First-principles data

(30-31)[1-210] symmetric tilt grain boundary of hcp Hf | PBEsol + Landauer transport (remark: the same calculation in r2SCAN missed its lab check) | RA: 2.80 fΩ m² | average electron reflection coefficient: 59.3 % | Landauer conductance per unit cross-sectional area: 0.2116 ×10¹⁵ S/m²
β-silicon nitride, hydrogen-germanium pair (H_i–Ge_Si), N↑ − N↓ equivalent to 1 μB at q = -2 and 0 μB at q = -3, higher-lying local minimum at q = -2 | DFT-r2SCAN (remark: it has rearranged away from the named sites; one charge is never the lowest (negative U); the pair isn't bound at some charges; from an extrapolated curve; such barriers missed their lab check, and real ones can be far lower) | hole capture barrier Eb (classical, CCD, initial charge state q = -3): 2.35 eV
1,5-cyclooctadiene adsorbed on Ir(100), cod: 1,5-cyclooctadiene | detailed balance with unit sticking on RPBE//rev-vdW-DF2 (remark: the same calculation in rev-vdW-DF2 missed its lab check on binding energies) | log10(kd/s⁻¹) for desorption at 200 °C: 10.1 | log10(kd/s⁻¹) for desorption at 300 °C: 11.7 | log10(kd/s⁻¹) for desorption at 400 °C: 12.7
Si diffusion along the (21-31) twin boundary in hcp Ru | DFT-r2SCAN (remark: this method missed its lab check) | energy of substitutional Si relative to the lowest-energy Si configuration there: 0.00 eV | ΔE(Si_Ru–V_Ru) vs. the lowest-energy Si configuration there: 1.41 eV | relative energy of the Si interstitial or interstitialcy, referenced to the most stable Si state there: 0.41 eV
reaction Ru(Me-amd)2(CO)* → Ru(Me-amd)(CO)* + Me-amd* on Al/Ru-terminated RuAl(110), Me-amd: N,N'-dimethylacetamidinate | harmonic transition-state theory on r2SCAN+rVV10//rev-vdW-DF2 (remark: the same calculation in rev-vdW-DF2 missed its lab check on barriers; the slab's lower magnetic state isn't used) | log10 of the rate constant of the forward reaction in s⁻¹ at 200 °C: 6.8 | log10 of the rate constant of the forward reaction in s⁻¹ at 300 °C: 8.2 | log10 of the rate constant of the forward reaction in s⁻¹ at 400 °C: 9.1 | log10 of the reverse rate constant in s⁻¹ at 300 °C, per site at unit coverages: 5.1
amorphous InZnO_x (In/Zn = 1/1), O atom (bonded to 1 In and 3 Zn; 3.97 Å from the defect) at interstitial H (charge -1; as H on metal; nearest metals Zn at 1.6 Å, In at 1.9 Å, Zn at 2.2 Å, In at 3.2 Å and In at 3.2 Å) | DFT-r2SCAN (remark: not checked against measurements; a learned potential made the glass; usually not the lowest form at this charge; without the cell's charged background, about 0.2 eV higher per unit of positive charge; with the core hole its sign may differ) | initial-state O 1s binding energy relative to the average for oxygen in the defect-free film: 0.46 eV | defect-induced initial-state shift in the O 1s binding energy of the same atom: -0.04 eV
layered hexagonal (held flat) Al0.67Sc0.33N with As on 8.33% of the anion sites, no applied stress, one SQS realization with cell contents Al32Sc16N44As4 | DFT (LDA) (remark: not checked against measurements) | ΔE relative to wurtzite: 156.2 meV per formula unit
amorphous 1:1:4 indium-gallium-zinc oxide, O atom (neighbours Ga at 1.86 Å (which has 4 O), Zn at 2.07 Å (5 O), Zn at 2.09 Å (4 O), In at 2.25 Å (5 O)), defect-free quenched configuration #5, spectral broadening 1 eV, measured ZnO peak used as the energy calibration standard | r2SCAN with a full core hole (remark: such values missed their lab check; a learned potential made the glass) | X-ray absorption onset E_onset at the O K edge (0.25 Mb criterion): 532.09 eV | O K-edge absorption centroid position in the 528–548 eV window: 538.68 eV | O K-edge XAS peak position (1st of 3 peaks): 533.8 eV | hν at the 2nd of 3 O K-edge absorption maxima: 542.2 eV | photon energy at the 3rd of 3 O K-edge absorption maxima: 547.2 eV
fluorinated monoclinic HfO2(-111) with 18.3 × 10¹⁴ F atoms/cm², one impact of a neutral 5 eV O atom, θi = 0°, b = 1.14 Å from F at +1.0 Å and 1.30 Å from Hf at −0.5 Å relative to the top, T_slab = 0 K | RPBE on r2SCAN geometries (remark: not checked against measurements; one trajectory, not a mean) | lasting energy change of the relaxed slab holding the O and whatever left it, at rest, relative to the untouched slab and the free projectile: -1.15 eV
rutile SnO2 [P42/mnm], Re on Sn's site, net spin 0 μB at charge +3 and 1 μB at charge +2 | r2SCAN + one-dimensional multiphonon theory with HSE06 coupling (remark: one charge would lose its carrier to a band; other routes probably dominate; such values missed their lab check badly, and real capture can be far faster) | σn(T = 300 K) for direct multiphonon capture of an electron at a defect of charge +3: 2.2e-18 cm²
zirconium diboride [P6/mmm], cadmium hopping between interstitial positions | PBEsol on r2SCAN geometries (remark: not checked against measurements; may not be converged with the cell's size; a lower path may be missing) | solution energy at the highest saddle point, relative to bulk Cd: 15.44 eV
amorphous 1:3:2 indium-gallium-zinc oxide, O atom (bonded to 1 In and 2 Ga; 3.78 Å from the defect) at interstitial H (charge +1; as a hydroxyl; nearest metals Zn at 2.5 Å, Zn at 2.5 Å, In at 2.6 Å, In at 2.7 Å and In at 2.8 Å) | LAK on r2SCAN geometries (remark: such values missed their lab check; a learned potential made the glass; the sign means little, as η is near 1) | C_Q(¹⁷O): 2.84 MHz
amorphous HfSiO4, reaction Si-O + HCl → Si-Cl + H-O of one molecule with one Si-O bond, at one 1.62 Å bond picked as typical, with the attacked Si bonded to 4 O, and the leaving O to 2 Si at an angle of 138° to the bond | PBE0-D3(BJ) on r2SCAN+rVV10 geometries (remark: barely checked against measurements; a learned potential made the glass; other bonds change too; probably about 0.2 eV too low, to judge by coupled cluster on molecules; the search is unsure in glasses with a metal; the attacked bond doesn't fully break) | energy of the transition state with respect to the separated reactants (free molecule and glass): 1.76 eV
zinc-blende silicon carbide, silver incorporated on the silicon sublattice (AgSi), overall spin moment 2 μB when the defect charge is -1, 1 μB when it is -2 | DD-r2SCAN + one-dimensional multiphonon theory with HSE06 coupling (remark: the spin is unsure; from an extrapolated curve; such values missed their lab check badly, and real capture can be far faster) | σn(T = 300 K) for direct multiphonon capture of an electron at a defect of charge -1: 4.7e-17 cm²
gaseous PtCl, name: platinum monochloride | G0W0@ωB97X-D3(BJ)//ωB97X-D3(BJ) (remark: not checked against measurements) | negative of the energy of occupied level 1 relative to vacuum, counted from the highest, degenerate levels grouped: 9.6 eV | negative of the energy of occupied level 2 relative to vacuum, counted from the highest, degenerate levels grouped: 9.7 eV | negative of the energy of occupied level 3 relative to vacuum, counted from the highest, degenerate levels grouped: 10.1 eV | negative of the energy of occupied level 4 relative to vacuum, counted from the highest, degenerate levels grouped: 10.5 eV | negative of the energy of occupied level 5 relative to vacuum, counted from the highest, degenerate levels grouped: 12.2 eV | negative of the energy of occupied level 6 relative to vacuum, counted from the highest, degenerate levels grouped: 13.0 eV
amorphous 2:3:1 indium-gallium-zinc oxide, Ga atom (bonded to 4 O; 3.50 Å from the defect) at an O vacancy with one H 2.1 Å away (charge -1; as H on metal; the missing O was bonded to 1 In and 2 Ga; the metals nearest to the vacant site are Ga at 1.6 Å, Ga at 1.6 Å, In at 2.3 Å, Ga at 3.5 Å and Ga at 3.8 Å) | DFT-r2SCAN (remark: not checked against measurements; a learned potential made the glass; metals trap two of the electrons, and in HSE06 such forms are almost never as stable as charge +1; without the cell's charged background, about 0.2 eV higher per unit of positive charge; with the core hole its sign may differ) | initial-state Ga 1s binding energy relative to the average for gallium in the defect-free film: 0.11 eV | defect-induced initial-state shift in the Ga 1s binding energy of the same atom: 0.00 eV